Crystal	System	Method	Remark	Result
clean (100)-oriented TiN surface	reaction CF3C2H4SH → C3H4F3S* + H* (by C-H scission, with the H going to the surface's N), 1.16 nm² cell, gas at 10 Pa	transition-state theory on r2SCAN+rVV10	this method missed its lab check on sticking probabilities; with estimated vibrations	log10 of the prefactor of the reaction from the adsorbed state in s⁻¹ at 250 °C 13.2; log k (base 10, k in s⁻¹) for the surface reaction from the adsorbed state at 250 °C 5.8
H-covered Ni(100) at a coverage of 1.0 H atoms/nm², starting from the clean surface	removal of one surface atom as Ni(g), 0.96 nm² cell	RPBE//r2SCAN+rVV10	not checked against measurements; an upper bound	removal energy at the easiest site found, with any ligands taken from the surface 4.58 eV
Cu2O(100) with 5.6 bridging OH/nm² (model of native copper oxide)	reaction O-[C4H12NSi]* + MoCl5 → O-MoCl4* + [C4H12NSi]Cl at a full inhibitor layer of bis(dimethylamino)dimethylsilane (bound by SiMe2(NMe2)2 + H* → SiC4H12N* + C2H7N; 1.4 per nm²), less one molecule per cell,, 1.43 nm² cell, gas at 10 Pa	transition-state theory on r2SCAN+rVV10	not checked against measurements; with estimated vibrations	log10 of the prefactor of the reaction from the adsorbed state in s⁻¹ at 400 °C 13.5; log k (base 10, k in s⁻¹) for the surface reaction from the adsorbed state at 400 °C -6.6
AlMe2Cl adsorbed on fluorinated wurtzite ZnO(0001), with 5.6 bridging F per nm²	coverage 0.92 per nm², reacted: split into AlC2H6 (on F and Zn) and Cl (on Zn), 1 Al-Cl bond opened	rev-vdW-DF2//r2SCAN+rVV10	not checked against measurements; the slab has an unscreened polarization field; counts from the monomer, though the vapour can be largely dimers; other products may be lower	energy change on reactive adsorption of the gas-phase molecule (negative if exothermic) -3.11 eV
the reaction CH2C(C)C(CHC)CHCHCC* → CCHCCHCHCC* + CH2CC* on Ru(10-11)	-	harmonic transition-state theory on optB88-vdW//rev-vdW-DF2	the same calculation in rev-vdW-DF2 missed its lab check on barriers	log10 kf(200 °C) in s⁻¹ 3.7; log10 kf(300 °C) in s⁻¹ 5.2; log10 kf(400 °C) in s⁻¹ 6.3; log10 of the backward rate constant in site⁻¹ s⁻¹ at 300 °C and unit coverages 0.9
clean m-ZrO2(-111)	O atom (bonded to H and C, and to Zr of the surface) of intact adsorbed HCOOH, coverage 0.75 per nm²	HSE06 ΔSCF on r2SCAN+rVV10 geometries	its lab check passed, but had no case like this; at best metastable, as a reacted form is lower	EB(O 1s) (adsorbate-free surface E_vac = 0, calibrated to one experimental line) 538.55 eV; binding energy offset of the oxygen 1s photoemission peak from the substrate's own peak 3.37 eV
SiI4 adsorbed on the fluorinated α-Al2O3(0001) surface with a bridging F density of 15.3 nm⁻²	coverage 0.73 per nm², intact	rev-vdW-DF2//r2SCAN+rVV10	not checked against measurements	ΔE_ads (negative means binding) -0.38 eV
gas-phase dissociative ionization e⁻ + BCl(NMe2) → B(NMe2) + Cl⁺ + 2 e⁻	-	CCSD(T)//ωB97X-D3(BJ)	not checked against measurements	0 K thermochemical limit for the reaction 16.54 eV